DFT results

formula  symmetry  system  method  remark  result
Cu2SrO2  No. 141  -1% uniaxial strain along [001]  TM  -  strain energy per atom 0.725 meV/atom; applied uniaxial stress (σ > 0 for tension) -1.707 GPa
ordered In0.6Al0.4As0.2Sb0.8  No. 160  +2% biaxial strain in the (10-10) plane, other dimensions held  PBEsol  -  strain energy per atom 8.438 meV/atom; average in-plane stress (tensile positive) 2.093 GPa
Al4NAs3  Amm2  +1.5% biaxial strain in the (001) plane  mBEEF  -  strain energy per atom 3.300 meV/atom; average in-plane stress (tensile positive) 1.882 GPa
ordered MgSiP0.5Sb0.5As  No. 5  -1.5% biaxial strain in the (001) plane  MACE-MPA-0 (machine-learned potential)  -  strain energy per atom 3.422 meV/atom; average in-plane stress (tensile positive) -1.483 GPa
B1 InAs  -  -4.5% uniaxial strain along [110]  r2SCAN+D3(BJ)  doubtful  strain energy per atom 13.89 meV/atom
InSbF6  No. 12  +1.5% shear strain between [100] and [010]  SevenNet-l3i5+D3(BJ) (machine-learned potential)  doubtful: the cells may differ in a second way, such as a distortion that only some of them made, so their differences needn't come from the stated change  strain energy per atom -1.606 meV/atom
MgC2  P42/mnm  +1% biaxial strain in the (001) plane  PBEsol  -  strain energy per atom 1.724 meV/atom; average in-plane stress (tensile positive) 2.201 GPa
WCaO4  No. 13  -1.6% biaxial strain in the (100) plane  vdW-DF-cx  -  strain energy per atom 3.822 meV/atom; average in-plane stress (tensile positive) -3.100 GPa
GeAs2Te4  No. 166  -1.2% biaxial strain in the (0001) plane  LDA  -  strain energy per atom 2.334 meV/atom; average in-plane stress (tensile positive) -1.185 GPa
MgZnSe2  P-4m2  +2.25% biaxial strain in the (001) plane, other dimensions held  mBEEF  -  strain energy per atom 11.79 meV/atom; average in-plane stress (tensile positive) 2.905 GPa
MgPb2I6  C2/m  +3% uniaxial strain along [010], other dimensions held  rVV10  -  strain energy per atom 3.465 meV/atom; applied uniaxial stress (σ > 0 for tension) 0.879 GPa
SrAg2Ga  R-3m  +1.6% uniaxial strain along [1-100], other dimensions held  HSE06  doubtful  strain energy per atom 2.463 meV/atom